SiO2 on the polar faces of Al0.25Ga0.75N, N atom (bonded to 1 Al at 1.88 Å and 3 Ga at 1.91 to 2.03 Å; 0.8 Å into the Al0.25Ga0.75N from the interface at the N face (000-1) of Al0.25Ga0.75N) in a stack by r²SCAN ΔSCF on HSE06 geometries (remark: atoms' shifts narrowly missed their lab check; one small model of the interface) -> N 1s XPS peak shift toward higher binding energy from the average position inside the Al0.25Ga0.75N -0.02 eV
clean NiSi(010) surface (indexed in Pnma with b as the shortest axis), N atom (bonded to 2 C, and to Si of the surface) of intact adsorbed pyridine, surface coverage 0.89 nm⁻² by PBEsol ΔSCF on r²SCAN+rVV10 geometries (remark: not checked against measurements; the thin slab distorts; the surface is metastable, as it has a lower form) -> core-level N 1s binding-energy shift (relative to N bonded to 2 C in gaseous pyridine, after adding the adsorbate-free surface's work function) -0.96 eV
bixbyite indium(III) oxide (space group Ia-3, no. 206), N_{O}-W_{In} pair, charge +2, on the In site with 6 O at 2.13 to 2.23 Å, atom: N with 1 W at 1.80 Å and 3 In at 2.32 to 2.39 Å, part of the defect by HSE06 ΔSCF on r²SCAN geometries (remark: such values missed their lab check) -> N 1s core-level shift with respect to N_O in the -1 charge state 2.47 eV
chlorine-passivated Si(100)-2×1 surface with a single Cl on every dimer atom, N atom (bonded to 3 C; one of 2 alike) of intact adsorbed 1,3-dimethylimidazol-2-ylidene, surface coverage 0.85 nm⁻² by HSE06 ΔSCF on r²SCAN+rVV10 geometries (remark: not checked against measurements; a bond of the surface opens; less sure, as electrons probably drifted into a level that the hole pulls down) -> core-level N 1s binding-energy shift (relative to N bonded to 3 C in gaseous IMe) 1.08 eV
beta-silicon nitride, Va_{Si}, charge -2, on the N site with 3 Si at 1.73 Å, atom: N with 2 Si at 1.62 to 1.63 Å, 1.9 Å from the defect by PBEsol ΔSCF on r²SCAN geometries (remark: such values missed their lab check) -> N 1s BE shift referenced to the same crystallographic site in the pristine host -3.42 eV, N 1s XPS chemical shift vs. the mean of all nitrogen sites in the defect-free crystal -3.33 eV
monoclinic zirconium dioxide (space group P21/c, no. 14), Cl_{O}-N_{O} pair, charge 0, on the O site with 3 Zr at 2.05 to 2.16 Å and the O site with 4 Zr at 2.15 to 2.27 Å, atom: N with 4 Zr at 2.12 to 2.21 Å and 4 O at 2.56 to 2.72 Å, part of the defect by HSE06 ΔSCF on r²SCAN geometries (remark: such values missed their lab check) -> N 1s core-level shift with respect to N_O in the -1 charge state 0.26 eV
clean C54-TiSi2(001) slab, N atom (in N2; bonded to N) of reacted N2O (split into N2 (on Ti) and O (on Si and Ti)), surface coverage 0.64 nm⁻² by RPBE ΔSCF on r²SCAN+rVV10 geometries (remark: not checked against measurements; the thin slab distorts; the surface is metastable, as it has a lower form; other products may be lower) -> N 1s XPS chemical shift referenced to N bonded to N in gas-phase N2O, with the work function of the surface without adsorbate added -5.87 eV
alpha-Al2O3 (space group R-3c), N on O's site next to a vacancy of O, charge +3, atom: N with 1 O at 1.56 Å and 2 Al at 1.80 Å, part of the defect by HSE06 ΔSCF on r²SCAN geometries (remark: such values missed their lab check) -> N 1s core-level shift with respect to N_O in the -1 charge state 5.26 eV
adsorbate-free Rh (111) facet, N atom (in H3N2; bonded to H and N, and to 2 Rh of the surface) of the adsorbed product of the step N2H4 → NHNH2* + H* (N2H4 dissociates at a bond to H), surface coverage 1.01 nm⁻² by PBEsol ΔSCF on r²SCAN+rVV10 geometries (remark: not checked against measurements; the product may have lower forms) -> ΔBE(N 1s) vs. N bonded to 2 H and N in N2H4(g) after adding Φ of the adsorbate-free surface -1.27 eV
α-cristobalite SiO2(101) with 4.9 single silanols per nm², N atom (in C9H23HfN3; bonded to 2 C and Hf; accepting an H bond from O; one of 2 alike) of the adsorbed product of the step O-Hf(NEtMe)3* + H → O-Hf(NEtMe)2(NMeCHMe)* + H2 (earlier: Hf(NEtMe)4 binds at O-H and loses NEtMe as HNEtMe), coverage 0.61 per nm² by PBEsol ΔSCF on r²SCAN+rVV10 geometries (remark: not checked against measurements; the product may have lower forms) -> EB(N 1s) − EB(N 1s of N bonded to 2 C and one Hf in gaseous TEMAH) 0.30 eV
bare Cu(111), N atom (bonded to 2 C and Si, and to Cu of the surface) of intact adsorbed SiMe3(NMe2), coverage 1.14 per nm² by r²SCAN ΔSCF on r²SCAN+rVV10 geometries (remark: not checked against measurements; the hole is probably overscreened in this small cell) -> N 1s BE shift from N attached to 2 C and one Si in TMSDMA vapor, after addition of the adsorbate-free substrate's work function 0.12 eV, final-state component of the N 1s CLS vs N bonded to 2 C and Si in Me3SiNMe2(g), with the adsorbate-free surface work function Φ added -2.31 eV
aluminum nitride, Sr_{Al}, charge -1, atom: N with 3 Al at 1.82 Å and 1 Sr at 2.30 Å, 2.3 Å from the defect by PBEsol ΔSCF on r²SCAN geometries (remark: such values missed their lab check) -> N 1s binding energy shift with respect to the pristine bulk -1.53 eV
h-boron nitride (space group P63/mmc, no. 194), H_{i}, at the measured lattice, charge +1, atom: N with 1 H at 1.04 Å and 3 B at 1.53 Å, 1.0 Å from the defect by r²SCAN ΔSCF (remark: such values missed their lab check) -> N 1s binding energy shift with respect to the pristine bulk 3.47 eV, initial-state component of the nitrogen 1s XPS chemical shift, referenced to the defect-free host 3.23 eV, core-hole screening component of the nitrogen 1s XPS chemical shift vs. the defect-free crystal 0.24 eV
hydroxylated (-111) surface of monoclinic HfO2 with 2.3 terminal and 2.3 bridging OH groups per nm², N atom (in C10H24MoN3; bonded to 2 C and Mo, and to Hf of the surface) of the adsorbed product of the step O-H* + Mo(NtBu)2(NMe2)2 → O-Mo(NtBu)2(NMe2)* + HNMe2, surface coverage 0.76 nm⁻² by r²SCAN ΔSCF on r²SCAN+rVV10 geometries (remark: not checked against measurements; the product may have lower forms) -> core-level N 1s binding-energy shift (relative to N bonded to 2 C and Mo in gaseous Mo(NtBu)2(NMe2)2) 0.24 eV, initial-state part of the N 1s shift (relative to N bonded to 2 C and Mo in gaseous Mo(NtBu)2(NMe2)2) 1.21 eV, final-state (screening) part of the N 1s shift (relative to N bonded to 2 C and Mo in gaseous Mo(NtBu)2(NMe2)2) -0.97 eV
adsorbate-free Ru (0001) facet, N atom (in C6H18N3Ti; bonded to 2 C and Ti) of the adsorbed product of the step Ti(NMe2)4 → Ti(NMe2)3* + NMe2*, surface coverage 0.99 nm⁻² by RPBE ΔSCF on r²SCAN+rVV10 geometries (remark: not checked against measurements; the product may have lower forms; the hole is probably overscreened in this small cell) -> N 1s BE shift vs. N bonded to 2 C and Ti in Ti(NMe2)4(g) (adsorbate-free surface WF added) -0.10 eV
anatase titania (space group I41/amd, no. 141), N_{O}-N_{O} pair, charge +2, atom: N with 1 N at 1.24 Å and 3 Ti at 1.99 to 2.73 Å, part of the defect by PBEsol ΔSCF on r²SCAN geometries (remark: such values missed their lab check) -> N 1s core-level shift with respect to N_O in the -1 charge state 3.98 eV
bare a-InGaZnO4, N atom (bonded to 3 H, and to Zn of the surface; donating an H bond to O) of intact adsorbed NH3, surface coverage 0.86 nm⁻² by HSE06 ΔSCF on r²SCAN+rVV10 geometries (remark: not checked against measurements; one small patch, and a learned potential made the glass) -> N 1s binding energy shift relative to N bonded to 3 H in gas-phase NH3 1.23 eV
Si3N4 on the polar faces of GaN, N atom (bonded to 4 Ga at 1.95 to 1.98 Å; 1.2 Å into the GaN from the interface at the Ga face (0001) of GaN) in a stack by PBEsol ΔSCF on HSE06 geometries (remark: atoms' shifts narrowly missed their lab check; one small model of the interface) -> N 1s XPS peak shift toward higher binding energy from the average position inside the GaN 0.00 eV, initial-state shift ΔEB of the N 1s level relative to its mean in the interior of the GaN 0.05 eV, final-state contribution to the N 1s core-level shift relative to the mean line inside the GaN -0.05 eV
(0001)-oriented 4H-SiC with a single OH attached to every outermost silicon atom, N atom (in C8H25HfN4; bonded to H, 2 C and Hf; donating 2 H bonds to O) of reacted Hf(NMe2)4 (turned into C8H25HfN4 (with H from the slab, on O)), surface coverage 1.02 nm⁻² by HSE06 ΔSCF on r²SCAN+rVV10 geometries (remark: not checked against measurements; an idealized termination; other products may be lower) -> N 1s binding energy minus that of N bonded to 2 C and one Hf in Hf(NMe2)4 gas 2.08 eV
gallium(III) nitride, Mg_{Ga}-Va_{N} pair, charge 0, atom: N with 3 Ga at 1.91 to 1.93 Å and 1 Mg at 2.00 Å, 2.0 Å from the defect by HSE06 ΔSCF on r²SCAN geometries (remark: such values missed their lab check) -> N 1s binding energy shift with respect to the pristine bulk -0.62 eV
hydroxyl-covered MgO(111) bearing 13.1 bridge-bonded OH per nm², N atom (in C6H6N; bonded to H and C, and to 3 Mg of the surface; donating 2 H bonds to O) of the adsorbed product of the step OH* + aniline → NHPh* + H2O, surface coverage 1.09 nm⁻² by HSE06 ΔSCF on r²SCAN+rVV10 geometries (remark: not checked against measurements; the product may have lower forms) -> N 1s binding energy shift relative to N bonded to 2 H and C in gas-phase aniline -5.21 eV
TiN(100) (clean surface), N atom (bonded to N and 5 Ti of the surface) of adsorbed atomic N, surface coverage 0.86 nm⁻² by RPBE ΔSCF on r²SCAN+rVV10 geometries (remark: not checked against measurements; a bond of the surface opens) -> work-function-corrected N 1s binding energy shift vs. N with 3 bonded H neighbours in NH3 vapour (Φ of the adsorbate-free surface added) -4.56 eV
SiO2 over Si3N4, N atom (bonded to 3 Si at 1.71 to 1.76 Å; 1.8 Å from the defect's centre; 2.2 Å into the amorphous Si3N4 from the interface) at a Si dangling bond (backed by two N and one O) (charge +1; 1.9 Å into the amorphous Si3N4 from the interface) in a stack by HSE06 ΔSCF (remark: atoms' shifts narrowly missed their lab check; one small model of the interface) -> N 1s core-level shift with respect to the mean binding energy in the interior of a-Si3N4 without the defect 1.37 eV
amorphous HfO2 and amorphous SiO2 between TiN(001) electrodes with 1.7 more O per nm², N atom (bonded to 5 Ti at 2.06 to 2.15 Å; 2.4 Å from the defect's centre; in the electrode's outer plane against the amorphous HfO2) at Al on Hf's site (2.4 Å into the amorphous HfO2 from the electrode's outer plane) in a stack by PBEsol ΔSCF on r²SCAN geometries (remark: atoms' shifts narrowly missed their lab check; one small model of the interface; includes a wider rearrangement of the stack) -> N 1s binding energy shift with respect to the same atom without the defect -0.11 eV, N 1s chemical shift due to initial-state effects, relative to the same atom in the defect-free system -0.14 eV, ΔEB^final(N 1s), screening term only, vs. the same atom without the defect 0.03 eV
Mo(110), with half a layer of O in threefold hollows (2×1), N atom (in C8H24N4Ta; bonded to 2 C and Ta; one of 3 alike) of reacted Ta(NMe2)5 (split into C8H24N4Ta (on Mo and O) and C2H6N (on Mo)), coverage 0.89 per nm² by r²SCAN ΔSCF on r²SCAN+rVV10 geometries (remark: not checked against measurements; other products may be lower; the hole is probably overscreened in this small cell) -> N 1s BE shift (adsorbate-free surface WF added, ref. avg. of inequivalent N atoms bonded to 2 C and Ta in PDMAT gas) 0.67 eV, final-state (screening) part of the N 1s shift (relative to N bonded to 2 C and Ta in gaseous Ta(NMe2)5, the mean over its unlike such atoms, after adding the adsorbate-free surface's work function) -1.76 eV
bare Ir(111), N atom (bonded to 2 C and Zr; one of 2 alike) of intact adsorbed Zr(NMe2)4, coverage 0.98 per nm² by r²SCAN ΔSCF on r²SCAN+rVV10 geometries (remark: not checked against measurements) -> N 1s core-level shift (CLS) referenced to N bonded to 2 C and Zr in a free Zr(NMe2)4 molecule, with the adsorbate-free substrate's work function added 0.07 eV, initial-state part of the N 1s shift (relative to N bonded to 2 C and Zr in gaseous Zr(NMe2)4, after adding the adsorbate-free surface's work function) 1.81 eV, final-state (screening) part of the N 1s shift (relative to N bonded to 2 C and Zr in gaseous Zr(NMe2)4, after adding the adsorbate-free surface's work function) -1.74 eV
a-Al2O3-coated a-Si3N4, N atom (bonded to 3 Si at 1.65 to 1.71 Å; 4.5 Å into the amorphous Si3N4 from the interface) in a stack by HSE06 ΔSCF (remark: atoms' shifts narrowly missed their lab check; one small model of the interface) -> EB − ⟨EB⟩ for N 1s (average taken inside the amorphous Si3N4) -0.75 eV
m-phase ZrO2(010) film between TiN(001) contacts with 5.5 added oxygen atoms per square nanometer, N atom (bonded to 4 Ti at 1.98 to 2.18 Å; 2.2 Å from the defect's centre; in the electrode's outer plane) at a Ti vacancy (in the electrode's outer plane) in a stack by LAK ΔSCF on r²SCAN geometries (remark: atoms' shifts narrowly missed their lab check; one small model of the interface; includes a wider rearrangement of the stack; atoms move off their sites) -> N 1s binding energy shift with respect to the same atom without the defect -0.51 eV
adsorbate-free W (110) facet, N atom (bonded to 4 W of the surface) of reacted NO (split into N (on W) and O (on W)), surface coverage 0.88 nm⁻² by r²SCAN ΔSCF on r²SCAN+rVV10 geometries (remark: not checked against measurements; other products may be lower) -> work-function-corrected N 1s binding energy shift vs. N with 3 bonded H neighbours in NH3 vapour (Φ of the adsorbate-free surface added) -3.96 eV, initial-state component of the N 1s XPS chemical shift with respect to N coordinated by 3 H in gaseous NH3, after addition of the adsorbate-free substrate's work function 1.63 eV, screening contribution ΔE_scr to the N 1s XPS shift from N with 3 H nearest neighbours in NH3 vapour, after adding the surface's pre-adsorption work function -5.59 eV